Simulation summary

Calculations on the (101) surface of LaNi2As2 (I4/mmm) (7.6 Å film) with r²SCAN yield a surface energy of 0.97 J m⁻².
With SevenNet-0 (machine-learned potential), we obtain for the (111) cuprite dicopper oxide surface (10.0 Å thin film) a surface energy of 0.70 J m⁻².
With PBEsol, we obtain for the (100) surface of rutile VO2 (P42/mnm) (4.5 Å film) a surface energy of 0.82 J m⁻².
With TPSS, we obtain for the (100) Ga2AlSb3 surface (Imm2) (4.3 Å thin film) (remark: doubtful: it includes the strain energy of another functional's geometry) a surface energy of 0.40 J m⁻².
Calculations on the (110) surface of ScGe (Cmcm) (11.1 Å film) with PW91 (remark: doubtful: it includes the strain energy of another functional's geometry) yield a surface energy of 1.60 J m⁻².
Calculations on the (110) PbBi surface (P4/mmm) (9.8 Å thin film) with PBEsol yield a surface energy of 0.42 J m⁻².
Calculations on the (110) PtAl surface (P4/mmm) (18.1 Å thin film) with EAM (force field) yield a surface energy of 1.48 J m⁻².
With PBE, we obtain for the (0001) Ni3Sn surface (P63/mmc) (6.3 Å thin film) (remark: doubtful: it includes the strain energy of another functional's geometry) a surface energy of 1.55 J m⁻².
Calculations on the (010) Al3PAsSb surface (Cm) (8.2 Å thin film) with PBEsol yield a surface energy of 0.74 J m⁻².
Calculations on the (0001) hexagonal tripotassium antimonide surface (5.3 Å thin film) with LDA (remark: doubtful: it includes the strain energy of another functional's geometry) yield a surface energy of 0.24 J m⁻².
With MACE-MPA-0 (machine-learned potential), we obtain for the (001) facet of EuTe (europium monotelluride) (Fm-3m) (9.6 Å thin film) a surface energy of 0.33 J m⁻².
With revTPSS, we obtain for the (010) ordered Sc0.6In0.2Al0.2N surface (Imm2) (9.0 Å thin film) (remark: doubtful: it includes the strain energy of another functional's geometry) a surface energy of 1.12 J m⁻².
With PBE, we obtain for the (001) NaCl-type lanthanum monophosphide surface (12.0 Å thin film) (remark: doubtful: it includes the strain energy of another functional's geometry) a surface energy of 0.59 J m⁻².
Calculations on the (010) oP10-iron tetraboride surface (7.9 Å thin film) with r2SCAN+rVV10 (remark: doubtful: it includes the strain energy of another functional's geometry) yield a surface energy of 4.11 J m⁻².
Calculations on the (11-20) AuAlO2 surface (R-3m) (5.8 Å thin film) with PBEsol yield a surface energy of 1.33 J m⁻².
Calculations on the (11-20) CeAgZnAs2 surface (P3m1) (6.5 Å thin film) with PET-OMat-S (machine-learned potential) yield a surface energy of 0.66 J m⁻².
Calculations on the (010) K2PdO2 surface (Immm) (7.9 Å thin film) with r²SCAN (remark: doubtful: it includes the strain energy of another functional's geometry) yield a surface energy of 0.67 J m⁻².
Calculations on the (010) NbWMo surface (Fmm2) (11.4 Å thin film) with PBEsol (remark: doubtful: it includes the strain energy of another functional's geometry) yield a surface energy of 3.10 J m⁻².
Calculations on the (100) Nb2S5 surface (C2) (11.7 Å thin film) with PET-OMat-S (machine-learned potential) yield a surface energy of 0.12 J m⁻².
With PET-OMAD-S (machine-learned potential), we obtain for the (110) surface of PbGe (F-43m) (4.5 Å film) a surface energy of 0.52 J m⁻².
With optB88-vdW, we obtain for the (110) ordered Ti0.5Zr0.5N surface (P4/mmm) (4.4 Å thin film) (remark: doubtful: it includes the strain energy of another functional's geometry) a surface energy of 1.58 J m⁻².
Calculations on the (11-20) Tl2TiF6 surface (P-3m1) (5.9 Å thin film) with r²SCAN (remark: doubtful: it includes the strain energy of another functional's geometry) yield a surface energy of 0.22 J m⁻².
Calculations on the (001) rock-salt lithium hydride surface (10.1 Å thin film) with revPBE (remark: doubtful: it includes the strain energy of another functional's geometry) yield a surface energy of 0.23 J m⁻².
With PW91, we obtain for the (110) surface of zinc-blende GaN (F-43m) (8.0 Å film) (remark: doubtful: it includes the strain energy of another functional's geometry) a surface energy of 1.85 J m⁻².